Crystal  Space group  Theory  Result
antiperovskite Sr<sub>3</sub>PbO  No. 221  LAK  calculated band gap 0.00 eV
CoAl3  P4/mmm  EAM (force field)  volume 15.2 Å³/atom